Calculated properties

Q: What does r2SCAN with HSE06 band edges give for N on O's site in Ba2P2TeO9 in P-1 (site 2i at 0.47 0.7 0.81, in the growth that favours it most)?
A: The E_f(q = +1, E_F = E_VBM) is 3.01 eV, the E_f(q = 0, E_F = E_VBM) is 3.99 eV and the E_f(q = -1, E_F = E_VBM) is 5.60 eV.

Task: estimate the r2SCAN with HSE06 band edges result for a vanadium-for-W substitution in Sr₃WN₄ in Pmn2₁ (under the most favorable growth conditions for the defect).
Answer: E_f(q = +1, E_F = E_VBM) 1.57 eV, E_f(q = 0, E_F = E_VBM) 1.84 eV and E_f(q = -1, E_F = E_VBM) 3.05 eV

Q: What does r2SCAN+rVV10 with HSE06 band edges give for Auᵢ in SrAu₂S₂ in I4₁/amd (under the most favorable growth conditions for the defect)?
A: The E_f(q = -3, E_F = E_VBM) is 8.30 eV.

Q: What does r2SCAN+rVV10 with HSE06 band edges give for Te(Al) in BaAl₂Te₄ in P4/nbm (Wyckoff position 2d (0.75, 0.25, 0.5), growth conditions most favorable for the defect)?
A: The E_f(q = +3, E_F = E_VBM) is 1.25 eV, the E_f(q = +2, E_F = E_VBM) is 0.48 eV, the E_f(q = +1, E_F = E_VBM) is 0.54 eV, the E_f(q = 0, E_F = E_VBM) is 1.67 eV, the E_f(q = -1, E_F = E_VBM) is 3.24 eV and the E_f(q = -2, E_F = E_VBM) is 5.19 eV.

Q: What does r2SCAN with HSE06 band edges give for Hᵢ in Ba₃Si₂B₆O₁₆ in P-1 (under the most favorable growth conditions for the defect)?
A: The E_f(q = +1, E_F = E_VBM) is -1.78 eV and the E_f(q = -1, E_F = E_VBM) is 6.36 eV.

Q: What does r2SCAN with HSE06 band edges give for S(Cl) in AgBiSCl₂ in Cmcm (under the most favorable growth conditions for the defect)?
A: The E_f(q = +1, E_F = E_VBM) is 0.67 eV, the E_f(q = 0, E_F = E_VBM) is 0.71 eV and the E_f(q = -1, E_F = E_VBM) is 1.13 eV.

Q: What does r2SCAN with HSE06 band edges give for Br(S) in skutterudite Co₂Ge₃S₃ (18f (0.05, 0.45, 0.1), growth conditions giving the lowest defect formation energy) (remark: further charges may be stable)?
A: The E_f(q = +1, E_F = E_VBM) is 1.21 eV and the E_f(q = 0, E_F = E_VBM) is 2.35 eV.

Task: estimate the r2SCAN with HSE06 band edges result for V on Sc's site in ScNbO4 in Pnc2 (in the growth that favours it most).
Answer: E_f(q = +2, E_F = E_VBM) -5.23 eV, E_f(q = +1, E_F = E_VBM) -2.85 eV, E_f(q = 0, E_F = E_VBM) 0.11 eV and E_f(q = -1, E_F = E_VBM) 4.17 eV